{"formula": "KAu2P", "sg": "I-42d", "xc": "MACE-MPA-0 (machine-learned potential)", "remark": "doubtful; without LO-TO splitting", "top zone-centre optical mode [cm^-1]": 432}
{"formula": "TaTi3O8", "sg": "R-3", "xc": "MACE-MPA-0 (machine-learned potential)", "remark": "without LO-TO splitting", "top zone-centre optical mode [cm^-1]": 682}
{"formula": "LaOs2Zn2C", "sg": "P4/mmm", "xc": "GGA-PBEsol", "remark": "doubtful: two programs disagree under PBEsol; without LO-TO splitting", "top zone-centre optical mode [cm^-1]": 558}
{"formula": "FeRuO4", "sg": "Imm2", "xc": "CHGNet 0.3.0 (machine-learned potential)", "remark": "without LO-TO splitting", "top zone-centre optical mode [cm^-1]": 571}
{"formula": "BaMg2Cu3", "sg": "P4/mmm", "xc": "GGA-PBEsol", "remark": "without LO-TO splitting", "top zone-centre optical mode [cm^-1]": 269}
{"formula": "SrGaSiH", "sg": "P3m1", "case": "+2.4% biaxial strain parallel to (10-10)", "xc": "GGA-PBEsol", "remark": "without LO-TO splitting", "top zone-centre optical mode [cm^-1]": 1094}
{"formula": "NbCu2", "sg": "Immm", "xc": "GGA-PBEsol", "remark": "without LO-TO splitting", "top zone-centre optical mode [cm^-1]": 232}
{"formula": "Ba2Cu2BiSbF2", "sg": "P4mm", "xc": "SevenNet-l3i5 (machine-learned potential)", "remark": "without LO-TO splitting", "top zone-centre optical mode [cm^-1]": 204}
{"formula": "CaSeF6", "sg": "C2/m", "xc": "PET-MAD-S 1.6 (machine-learned potential)", "remark": "without LO-TO splitting", "top zone-centre optical mode [cm^-1]": 539}
{"formula": "Sc5Rh4Pd", "sg": "P4/mmm", "xc": "MACE-MPA-0 (machine-learned potential)", "remark": "without LO-TO splitting", "top zone-centre optical mode [cm^-1]": 261}
{"formula": "Ba4Hf3SnO12", "sg": "P4/mmm", "xc": "SevenNet-l3i5 (machine-learned potential)", "remark": "without LO-TO splitting", "top zone-centre optical mode [cm^-1]": 698}
{"formula": "MgPd5Sn", "sg": "P4/mmm", "xc": "rVV10", "remark": "without LO-TO splitting", "top zone-centre optical mode [cm^-1]": 232}